β-Si3N4, defect pair of nitrogen-site carbon and a nitrogen vacancy (CN–VN), 3-fold Si-coordinated N site (mean distance 1.74 Å) and 3-fold Si-coordinated N site (mean distance 1.74 Å), total magnetic moment 1 μB for q = -1 and 0 μB for q = -2, metastable configuration for q = -1 by DFT (r2SCAN) (remark: the pair isn't bound at some charges; such values missed their lab check) → emission width at 0 K (electron capture at charge -1) 0.58 eV, emission width at 0 K (hole capture at charge -2) 0.55 eV
wurtzite GaN (space group P63mc), S on N's site next to interstitial H, net spin 1 μB at charge +1 and 0 μB at charge 0, in a metastable form at charge +1 by DD-r²SCAN (remark: one charge is never the lowest (negative U); the pair isn't bound at some charges; such values missed their lab check) → emission width at 0 K (electron capture at charge +1) 0.59 eV, emission width at 0 K (hole capture at charge 0) 0.44 eV
antiferrodistortive SrTiO3, titanium-site cobalt (CoTi), spin magnetic moments of 1 and 2 μB in charge states 0 and -1, respectively, metastable in charge state -1 by hybrid DFT (HSE06) (remark: the spin is unsure; a lower electronic state was found; depends on the cell's size; may include a distortion of the host itself; such values missed their lab check) → emission width at 0 K (electron capture at charge 0) 0.56 eV
AlN, aluminum-site technetium (TcAl), total magnetization (μB): 1 for q = +1, 0 for q = 0 by HISS (remark: such values missed their lab check) → emission width at 0 K (electron capture at charge +1) 0.54 eV, emission width at 0 K (hole capture at charge 0) 0.52 eV
hexagonal La2O3, lanthanum-site antimony (SbLa), spin magnetic moments of 0 and 1 μB in charge states +2 and +1, respectively, metastable in charge state +2 by HISS (remark: one charge is never the lowest (negative U); such values missed their lab check) → emission width at 0 K (electron capture at charge +2) 0.57 eV
3C-SiC (space group F-43m, no. 216), silicon self-interstitial (Si_{i}), total magnetization (μB): 0 for q = +4, 1 for q = +3 by HISS (remark: such values missed their lab check) → emission width at 0 K (electron capture at charge +4) 0.27 eV, emission width at 0 K (hole capture at charge +3) 0.30 eV
GaP, gallium-site copper (CuGa), total magnetization (μB): 1 for q = -1, 0 for q = -2 by hybrid DFT (HSE06) (remark: such values missed their lab check) → emission width at 0 K (electron capture at charge -1) 0.13 eV, emission width at 0 K (hole capture at charge -2) 0.13 eV
ZnTe, zinc-site tin (SnZn), total magnetization (μB): 1 for q = +1, 0 for q = 0 by hybrid DFT (HSE06) (remark: such values missed their lab check) → emission width at 0 K (electron capture at charge +1) 0.15 eV, emission width at 0 K (hole capture at charge 0) 0.14 eV
diamond cubic Si (space group Fd-3m), Au on Si's site next to Sn on Si's site, net spin 2 μB at charge +1 and 1 μB at charge 0 by DFT (r2SCAN) (remark: the spin is unsure; a lower electronic state was found; such values missed their lab check) → emission width at 0 K (electron capture at charge +1) 0.06 eV
baddeleyite-type HfO2, defect pair of hafnium-site titanium and a nitrogen interstitial defect (Ti_{Hf}–N_{i}), spin magnetic moments of 0 and 1 μB in charge states +1 and 0, respectively, metastable in charge state +1 by DD-r²SCAN (remark: a lower electronic state was found; one charge is never the lowest (negative U); the host also self-traps holes; such values missed their lab check) → emission width at 0 K (hole capture at charge 0) 0.55 eV
monoclinic ZrO2 (space group P21/c), interstitial N, net spin 0 μB at charge -1 and 1 μB at charge -2 by hybrid DFT (HSE06) (remark: a lower electronic state was found; one charge is never the lowest (negative U); one vibration describes it poorly; the host also self-traps holes; such values missed their lab check) → emission width at 0 K (hole capture at charge -2) 0.49 eV
ordered Hf0.5Zr0.5O2 (space group Pc, no. 7), oxygen-site carbon (CO), on the O site with 2 Hf + 2 Zr neighbours at a mean 2.19 Å, and after electron capture on the O site with 2 Hf + 2 Zr neighbours at a mean 2.19 Å, net spin 0 μB at charge +4 and 1 μB at charge +3, metastable at charge +3 by HISS (remark: it has rearranged away from the named sites; the host also self-traps holes; such values missed their lab check) → emission width at 0 K (hole capture at charge +3) 0.50 eV
CdTe, cadmium-site titanium (TiCd), total magnetization (μB): 1 for q = +1, 2 for q = 0 by DFT (r2SCAN) (remark: such values missed their lab check) → emission width at 0 K (electron capture at charge +1) 0.13 eV, emission width at 0 K (hole capture at charge 0) 0.13 eV
monoclinic Ga2O3, gallium-site cadmium (CdGa), Ga site, CN = 6 (O), d_avg = 2.00 Å, M = 1 μB (q = 0), 0 μB (q = -1) by DD-r²SCAN (remark: the host also self-traps holes; such values missed their lab check) → emission width at 0 K (hole capture at charge -1) 0.42 eV
Ge, defect pair of a substitutional indium atom and a monovacancy (InGe–VGe), total magnetization (μB): 1 for q = -2, 0 for q = -3 by HISS (remark: it has rearranged away from the named sites; such values missed their lab check) → emission width at 0 K (electron capture at charge -2) 0.06 eV, emission width at 0 K (hole capture at charge -3) 0.05 eV
InGaZnO4 (space group P2/m, no. 10), defect pair of oxygen-site nitrogen and indium-site tin (NO–SnIn), cation-ordered cell, In site with 6 O neighbours (mean In–O 2.19 Å), O site with 1 Ga + 3 In neighbours (mean 2.15 Å), total moment 1 μB at q = +1 and 0 μB at q = 0 by DD-r²SCAN (remark: the pair isn't bound at some charges; such values missed their lab check) → emission width at 0 K (electron capture at charge +1) 0.51 eV
α-Al2O3 (space group R-3c, no. 167), tungsten interstitial defect (W_{i}), total magnetization (μB): 2 for q = +2, 1 for q = +1 by DD-r²SCAN (remark: such values missed their lab check) → emission width at 0 K (electron capture at charge +2) 0.74 eV, emission width at 0 K (hole capture at charge +1) 0.75 eV
bixbyite In2O3 (space group Ia-3, no. 206), oxygen-site arsenic (AsO), total magnetization (μB): 1 for q = +2, 0 for q = +1 by DD-r²SCAN (remark: it has rearranged away from the named sites; one charge is never the lowest (negative U); such values missed their lab check) → emission width at 0 K (electron capture at charge +2) 0.42 eV
GaAs, gallium-site tungsten (WGa), total magnetization (μB): 2 for q = +1, 1 for q = 0 by hybrid DFT (HSE06) (remark: the spin is unsure; such values missed their lab check) → emission width at 0 K (electron capture at charge +1) 0.10 eV, emission width at 0 K (hole capture at charge 0) 0.09 eV
BN (space group F-43m, no. 216), hydrogen interstitial defect (H_{i}), total magnetization (μB): 0 for q = +1, 1 for q = 0 by HISS (remark: such values missed their lab check) → emission width at 0 K (electron capture at charge +1) 0.69 eV, emission width at 0 K (hole capture at charge 0) 0.67 eV
diamond (C), carbon self-interstitial (C_{i}), total magnetization (μB): 1 for q = +1, 0 for q = 0 by HISS (remark: the spin is unsure; may be a broken-symmetry spin state; such values missed their lab check) → emission width at 0 K (electron capture at charge +1) 0.25 eV, emission width at 0 K (hole capture at charge 0) 0.12 eV
cuprite Cu2O, hydrogen interstitial defect (H_{i}), spin magnetic moments of 0 and 1 μB in charge states +1 and 0, respectively, metastable in charge state +1 by HISS (remark: such values missed their lab check) → emission width at 0 K (electron capture at charge +1) 0.18 eV, emission width at 0 K (hole capture at charge 0) 0.15 eV
sphalerite (ZnS), sulfur on the zinc site (SZn), total magnetization (μB): 0 for q = +2, 1 for q = +1 by HISS (remark: the spin is unsure; a lower electronic state was found; such values missed their lab check) → emission width at 0 K (electron capture at charge +2) 0.31 eV
GaSb, antimony-site oxygen (OSb), spin magnetic moments of 1 and 0 μB in charge states 0 and -1, respectively, metastable in charge state -1 by hybrid DFT (HSE06) (remark: one charge is never the lowest (negative U); such values missed their lab check) → emission width at 0 K (hole capture at charge -1) 0.13 eV